First-principles data

* MoRu₆, (001) surface slab, about 12 Å thick ({210} on the underlying cubic axes), with Co for the outermost Ru: N12 density of states N(E) averaged over approximately EF ± 0.2 eV 1.260 states/eV per atom, degree of spin polarisation around EF -13.38 %, largest single-site spin moment (m_max) 1.101 Bohr magnetons
* GaTi₃Zn₂ (No. 123): r2SCAN+D3(BJ)+SOC density of states N(E) averaged over approximately EF ± 0.2 eV 0.910 states/eV per atom
* Ge₃NiY (No. 65): DFT (r2SCAN) density of states N(E) averaged over approximately EF ± 0.2 eV 0.263 states/eV per atom
* (101̄1) In₃Se₂ surface (No. 166), 10.5 Å film: hybrid DFT (HSE06) density of states N(E) averaged over approximately EF ± 0.2 eV 0.193 states/eV per atom
* Zr4Co (Ibam), (010) surface, 12.6 Å film: GAM density of states N(E) averaged over approximately EF ± 0.2 eV 1.290 states/eV per atom
* AgSn2Sb (R-3m), (11-20) surface, 4.2 Å film: DFT (LDA) density of states N(E) averaged over approximately EF ± 0.2 eV 0.482 states/eV per atom
* HfTaNiSi2 (C2/m), (010) surface, 7.6 Å film: SOGGA density of states N(E) averaged over approximately EF ± 0.2 eV 0.654 states/eV per atom
* Ba3Ga2Si4 (C2/m), (001) surface, 8.8 Å film: DFT (PBEsol) density of states N(E) averaged over approximately EF ± 0.2 eV 0.287 states/eV per atom
* Fe4Co3Pd (I41/amd), (110) surface, 10.2 Å film: DFT (PBEsol) density of states N(E) averaged over approximately EF ± 0.2 eV 0.818 states/eV per atom, degree of spin polarisation around EF -64.35 %, largest single-site spin moment (m_max) 3.016 Bohr magnetons
* (101̄0) Au₃Cu₂Zr₃ surface (No. 189), 11.9 Å film: DFT (PBEsol) density of states N(E) averaged over approximately EF ± 0.2 eV 0.995 states/eV per atom
* NbTe₆Ti₂ (No. 12), two-dimensional structure, 2 layers: rev-vdW-DF2 density of states N(E) averaged over approximately EF ± 0.2 eV 0.635 states/eV per atom
* LaPd2Sb2 (P4/nmm), (100) surface, 7.0 Å film: DFT (PBEsol) (remark: doubtful) density of states N(E) averaged over approximately EF ± 0.2 eV 0.521 states/eV per atom
* (100) Co₂NiPd surface (No. 119), 3.6 Å film: DFT (PBEsol) density of states N(E) averaged over approximately EF ± 0.2 eV 1.362 states/eV per atom, largest single-site spin moment (m_max) 1.938 Bohr magnetons
* LaNi2GeN (Cmcm), (100) surface, 7.3 Å film: hybrid DFT (HSE06) density of states N(E) averaged over approximately EF ± 0.2 eV 0.243 states/eV per atom
* Au2Ag3 (Fdd2), (010) surface, 10.5 Å film: r2SCAN+SOC (remark: doubtful: a label or description may not fit the structure that was computed) density of states N(E) averaged over approximately EF ± 0.2 eV 0.286 states/eV per atom
* HfSTe (No. 156), two-dimensional structure, 3 layers: optB86b-vdW density of states N(E) averaged over approximately EF ± 0.2 eV 0.212 states/eV per atom
* (010) Cu₂InPd₃ surface (No. 65), 12.3 Å film: DFT (PBEsol) density of states N(E) averaged over approximately EF ± 0.2 eV 0.283 states/eV per atom
* (110) C₂N₂Nb₃Zr surface (No. 123), 11.1 Å film: DFT (r2SCAN) (remark: doubtful) density of states N(E) averaged over approximately EF ± 0.2 eV 0.336 states/eV per atom
* AgCuScY (No. 99): DFT (r2SCAN) density of states N(E) averaged over approximately EF ± 0.2 eV 0.638 states/eV per atom, average Fermi velocity 4.239 10⁵ m/s
* (100) AgPt₂Zn₂ surface (No. 127), 7.3 Å film: DFT (PBEsol) density of states N(E) averaged over approximately EF ± 0.2 eV 0.302 states/eV per atom
* (100) AsFLaRh surface (No. 129), 12.0 Å film: MS-B86bl density of states N(E) averaged over approximately EF ± 0.2 eV 0.293 states/eV per atom
* Ir₄PtV₅ (No. 123): hybrid DFT (HSE06) density of states N(E) averaged over approximately EF ± 0.2 eV 0.747 states/eV per atom
* Ti4N5 (I4/m), (100) surface, 6.6 Å film: DFT (r2SCAN) density of states N(E) averaged over approximately EF ± 0.2 eV 0.227 states/eV per atom
* (101̄0) Al₄PtSi surface (No. 166), 4.9 Å film: DFT (r2SCAN) density of states N(E) averaged over approximately EF ± 0.2 eV 0.191 states/eV per atom
* YCoSi (P4/nmm), (100) surface, 7.8 Å film: BEEF-vdW density of states N(E) averaged over approximately EF ± 0.2 eV 0.656 states/eV per atom
* Ag2BrCl3 (Pm), sheet, 2 layers: v2-sregTM density of states N(E) averaged over approximately EF ± 0.2 eV 0.769 states/eV per atom
* AlCuMnPt, (110) surface slab, about 11 Å thick, with Ga for the outermost Al: DFT (r2SCAN) density of states N(E) averaged over approximately EF ± 0.2 eV 0.399 states/eV per atom, degree of spin polarisation around EF -17.73 %, largest single-site spin moment (m_max) 4.273 Bohr magnetons
* (001) AlTi₃ surface (No. 59), 10.1 Å film: DFT (r2SCAN) density of states N(E) averaged over approximately EF ± 0.2 eV 1.103 states/eV per atom
* (100) Ni₃Sn surface (No. 139), 7.5 Å film: hybrid DFT (HSE06) density of states N(E) averaged over approximately EF ± 0.2 eV 0.528 states/eV per atom
* (001) Ni₄Sn₆Y surface (No. 121), 4.6 Å film: HSE12s density of states N(E) averaged over approximately EF ± 0.2 eV 0.406 states/eV per atom
* AuPdPt₄ (No. 123): DFT (PBEsol) density of states N(E) averaged over approximately EF ± 0.2 eV 1.461 states/eV per atom, modulus of rigidity (Hill average) 60.73 GPa, E_Hill 168.7 GPa, elastic constant C11 361.4 GPa, elastic constant C12 182.7 GPa, elastic constant C13 221.2 GPa
* W3Cr2 (P4/mmm), (101) surface, 11.9 Å film: HSEsol density of states N(E) averaged over approximately EF ± 0.2 eV 0.430 states/eV per atom, degree of spin polarisation around EF 0.57 %, largest single-site spin moment (m_max) 3.518 Bohr magnetons